Computed values

the reaction ZrCpCl3(g) + 11/2 SiHCl3(g) + 5/2 H2(g) → ZrSi2(s) + 7/2 SiCl4(g) + 5/2 C2H4(g) + 11/2 HCl(g)
functional: r2SCAN+rVV10//rev-vdW-DF2
remark: this method missed its lab check, putting depositions too far uphill
electronic energy of reaction: 5.68 eV
ΔG at 200 °C with each gas at 1 bar: 4.41 eV
ΔG at 300 °C with each gas at 1 bar: 4.10 eV
ΔG at 400 °C with each gas at 1 bar: 3.80 eV

reaction ScCp2Cl(g) + 2 SiH4(g) → ScSi(s) + 2 CpH(g) + SiH3Cl(g) + 3/2 H2(g)
functional: rev-vdW-DF2
remark: this method missed its lab check, putting depositions too far uphill
electronic energy of reaction: 1.65 eV
ΔG at 200 °C with each gas at 1 bar: 0.74 eV
ΔG at 300 °C with each gas at 1 bar: 0.54 eV
ΔG at 400 °C with each gas at 1 bar: 0.34 eV

reaction 5 MoOCl4(g) + 4 Si2Cl6(g) + 17 H2(g) → Mo5Si3(s) + 5 SiCl4(g) + 24 HCl(g) + 5 H2O(g)
functional: rev-vdW-DF2
remark: this method missed its lab check, putting depositions too far uphill
electronic energy of reaction: 3.53 eV
ΔG at 200 °C with each gas at 1 bar: -1.54 eV
ΔG at 300 °C with each gas at 1 bar: -2.75 eV
ΔG at 400 °C with each gas at 1 bar: -3.93 eV

reaction Mo(PF3)6(g) + 2/3 O3(g) → Mo(s) + 2 POF3(g) + 4 PF3(g)
functional: rev-vdW-DF2
remark: this method missed its lab check, putting depositions too far uphill
electronic energy of reaction: -3.36 eV
ΔG at 200 °C with each gas at 1 bar: -7.02 eV
ΔG at 300 °C with each gas at 1 bar: -7.72 eV
ΔG at 400 °C with each gas at 1 bar: -8.40 eV